Simulation summary

Compound	Space group	Case	Functional	Result
Ag2InGaSSe3	P1, no. 1	-	HSE	formation energy -0.6 eV per atom
scandium gold zinc silicide (Sc3AuZn3Si2)	P-62m, no. 189	-	DFT-LDA	formation energy -0.7 eV per atom
SnCd6S3Te4	Imm2, no. 44	-	GGA-PBEsol	volume 25 Å³ per atom
Ca3S2Te	P-3m1	-1.5% biaxial strain in the (0001) plane	DD-r2SCANH	computed band gap 2.4 eV
La-Li-Au-Ag compound LaLiAuAg	R3m, no. 160	-	r²SCAN	density of states within about 0.2 eV of the Fermi level 0.790 states/eV per atom; mean Fermi velocity 2.929 10⁵ m/s; Drude plasma energy (mean over directions) 3.142 eV; Drude plasma energy (in the basal plane) 3.320 eV; Drude plasma energy (along c) 2.751 eV; resistivity times mean free path, ρλ (mean over directions) 17.33 10⁻¹⁶ Ω m²
Al3BN4	P-43m, no. 215	at 6 GPa	DFT-LDA	volume 9 Å³ per atom
TaNi5	P-62m	-4.5% uniaxial strain along [0001]	HSE	density of states within about 0.2 eV of the Fermi level 0.432 states/eV per atom; energy relative to the unstrained cell 22.37 meV/atom; uniaxial stress, positive in tension -14.33 GPa
vanadium tantalum molybdenum silicide (V2TaMoSi4)	Pmm2, no. 25	-	GGA-PBEsol	bulk modulus 188 GPa